monoclinic MoSSe in Cm, free-standing 2D crystal, 1-layer by r2SCAN+D3(BJ) => mean nearest-neighbour distance 2.441 angstrom, distance between the outermost atomic planes 3.386 angstrom, unit-cell parameter a 6.471 angstrom, b lattice parameter 11.21 angstrom
monoclinic C2NbTa (010) in C2/m, 6.3 Å thick film by DFT-PBEsol => mean nearest-neighbour distance 2.117 angstrom, separation of the film's two opposite outermost atomic planes 4.705 angstrom, closest atom–atom distance 2.063 angstrom
tetragonal Ag2AsKO4 (100) in I-42m, 5.9 Å thick film by DFT-r2SCAN => mean nearest-neighbour distance 1.950 angstrom, separation of the film's two opposite outermost atomic planes 4.787 angstrom, closest atom–atom distance 1.690 angstrom
vacancy-ordered double perovskite Cl6PdRb2 (111), 5.7 Å thick film by DFT-PBEsol => mean nearest-neighbour distance 2.546 angstrom, separation of the film's two opposite outermost atomic planes 2.688 angstrom, closest atom–atom distance 2.321 angstrom
Ni3Fe in I4/mmm, (100) surface, 5.2 Å film by DFT-PBEsol => mean nearest-neighbour distance 2.423 angstrom, separation of the film's two opposite outermost atomic planes 3.470 angstrom, closest atom–atom distance 2.418 angstrom
arsenopyrite-type RuSbTe (001), 12.1 Å thick film by DFT-PBEsol => mean nearest-neighbour distance 2.554 angstrom, separation of the film's two opposite outermost atomic planes 10.09 angstrom, closest atom–atom distance 2.490 angstrom
trigonal LiSbTe2 (11-20) in P-3m1, 8.5 Å thick film by DFT-PBEsol => mean nearest-neighbour distance 2.795 angstrom, separation of the film's two opposite outermost atomic planes 6.739 angstrom, closest atom–atom distance 2.756 angstrom
CsKBr2 in P-3m1, (11-20) surface, 4.7 Å film by DFT-PBEsol => mean nearest-neighbour distance 3.161 angstrom, separation of the film's two opposite outermost atomic planes 2.456 angstrom, closest atom–atom distance 3.092 angstrom
tetragonal AsMgNa (001) in P4/nmm, 21.6 Å thick film by DFT-PBE => mean nearest-neighbour distance 2.833 angstrom, separation of the film's two opposite outermost atomic planes 19.37 angstrom, closest atom–atom distance 2.705 angstrom
Pt2Pd4GeSi2 in Amm2, (110) surface, 6.9 Å film by DFT-PBE => mean nearest-neighbour distance 2.392 angstrom, separation of the film's two opposite outermost atomic planes 6.263 angstrom, closest atom–atom distance 2.320 angstrom
orthorhombic AgAu2 (010) in Immm, 6.1 Å thick film by DFT-PBEsol => mean nearest-neighbour distance 2.846 angstrom, separation of the film's two opposite outermost atomic planes 4.042 angstrom, closest atom–atom distance 2.843 angstrom
TiGeSi, (010) film, about 9 Å thick (on the ordered crystal's own axes), with V for the outermost Ge by DFT-PBEsol => mean nearest-neighbour distance 2.534 angstrom, distance between the outermost atomic planes 6.884 angstrom, minimum distance d_min from a substitution site to any atom in the rest of the slab 2.414 angstrom
cubic InN (110), 7.1 Å thick film by DFT-PBE => mean nearest-neighbour distance 2.131 angstrom, separation of the film's two opposite outermost atomic planes 5.463 angstrom, closest atom–atom distance 2.089 angstrom
pyrite FeS2 in Pa-3, (001) surface, 5.3 Å film by DFT (LDA) (remark: doubtful) => mean nearest-neighbour distance 2.142 angstrom, separation of the film's two opposite outermost atomic planes 3.803 angstrom, closest atom–atom distance 2.137 angstrom
CdI2-type GeI2, free-standing 2D crystal, 4-layer slab by rev-vdW-DF2 => mean nearest-neighbour distance 3.017 angstrom, distance between the outermost atomic planes 24.24 angstrom, average spacing between neighboring layers 6.905 angstrom
rhombohedral CdLi4P2 (11-20) in R-3m, 6.6 Å thick film by DFT-PBE => mean nearest-neighbour distance 2.430 angstrom, separation of the film's two opposite outermost atomic planes 4.639 angstrom